GeSiW (space group No. 43) / HSE06 / N(E) within ~0.2 eV of E_F: 0.240 states/eV per atom
SiTiZr (space group No. 139) / HISS / N(E) within ~0.2 eV of E_F: 0.721 states/eV per atom
AlPd (space group No. 221), keeping the PdCu lattice / HSE06 / N(E) within ~0.2 eV of E_F: 0.231 states/eV per atom / Fermi-surface average of v_F: 13.82 10⁵ m/s
AlCuNiZr (space group No. 187) / HSE06 / N(E) within ~0.2 eV of E_F: 0.522 states/eV per atom
AlIn2S2Se2 (space group No. 12) / SCAN / N(E) within ~0.2 eV of E_F: 0.221 states/eV per atom
AgSrZn (space group No. 187) / r²SCAN / N(E) within ~0.2 eV of E_F: 0.558 states/eV per atom / Fermi-surface average of v_F: 6.482 10⁵ m/s / unscreened plasma energy averaged over polarisation directions: 5.708 eV / ħω_p,ab: 6.164 eV / intraband plasma frequency ω_p (E ∥ c): 4.664 eV / directionally averaged resistivity–mean free path product: 12.81 10⁻¹⁶ Ω m²
BaTl2As2 (space group R-3m) / r²SCAN / N(E) within ~0.2 eV of E_F: 0.032 states/eV per atom
IrLu2Ni3 (space group No. 166) / WC / N(E) within ~0.2 eV of E_F: 0.931 states/eV per atom